First-principles data

DD-PBE0 on HSE06 geometries run on wurtzite AlN (space group P6₃mc), Ni at the Al position, charge -2, spin 1/2, about Cs symmetry, nucleus: Al with 4 N at 1.88 to 1.89 Å, 5.06 Å from the atom with the most spin (remark: the isotropic part lacks core polarization) finished: isotropic ²⁷Al hyperfine coupling a = 3.59 MHz, axial ²⁷Al hyperfine coupling b (A∥ = a + 2b) = 0.43 MHz